Computed values

Calculations on a neutral Zr vacancy (site 2 of 4) in Hf4Zr4CN7 (Cm) (48-atom cell, from the pure elements) with MACE-MPA-0 (machine-learned potential) yield a formation energy of 2.56 eV.
Calculations on a neutral In-on-Rh antisite in RhCu2In (I-4m2) (32-atom cell, from the pure elements) with DFT (PBEsol) yield a formation energy of 1.43 eV.